Te2O5 [P21] by r2SCAN+rVV10 -> density 5.76 g/cm³, energy above competing phases 1 meV/atom, cohesive energy 3.82 eV/atom; vs experiment: density 5.69 g/cm³
Be2 Ni1 Rh1 [Fm-3m], (110) facet by r2SCAN -> adsorption energy of H by r2SCAN -0.69 eV, adsorption energy of CO by r2SCAN -2.015 eV, adsorption energy of H less that of CO by r2SCAN 1.33 eV
B1 Mg8 Rh4 [Fd-3m] by r2SCAN -> shear modulus 31 GPa, Young's modulus 83 GPa
Sm1 Tl1 Zn1 [P6<sub>3</sub>/mmc] by r2SCAN -> volume 23.9 Å³/atom
Al47 Mg1 Sc16 [I4/mmm] by r2SCAN -> volume 17.1 Å³/atom
chalcopyrite LiInTe<sub>2</sub> by r2SCAN -> volume 33.4 Å³/atom
As1 La5 S4 [C2/m] by r2SCAN+rVV10 -> mean surface energy of the equilibrium shape 0.821 J/m², flatness of the equilibrium shape 1.01, elongation of the equilibrium shape 1, sphericity of the equilibrium shape 0.81, formation energy of a 5 nm particle -2.151 eV per atom
PuIn3 [Pm-3m] by r2SCAN -> largest atomic moment 5.30 μB, magnetisation 0.00 T, size of the spin polarisation at Fermi level 0.00 %, lead of parallel spins over the best other order -97 meV per magnetic atom